Computed values

crystal	space group	case	theory	remark	min. optical phonon freq. at Γ (imag. as negative) [1/cm]
tetragonal NbRu2Al	P4/mmm	+4.5% shear strain between [110] and [001]	revPBE	-	155.3
orthorhombic Sr2ZrTiO6	Amm2	-	rigid-ion Morse (force field)	doubtful	93.25
trigonal ZrPCl	P3m1	-	PET-OMat-S+D3(BJ) (machine-learned potential)	-	125.7
tetragonal TaIrCoAl	P4mm	-	PET-OMat-S (machine-learned potential)	-	114.3
Ga2Al3As4Bi	R3m	-	SevenNet-0 (machine-learned potential)	-	32.99
cubic potassium hexabromostannate(IV)	-	-1.5% biaxial strain in the (110) plane	DFT (PBE)	-	-32.89
rutile titanium(IV) oxide	P4_2/mnm	+1.8% shear strain between [110] and [001]	DFT (PBEsol)	doubtful	79.77
hexagonal ordered In0.25Sc0.75N	P-6m2	-	r2SCAN meta-GGA	-	134.7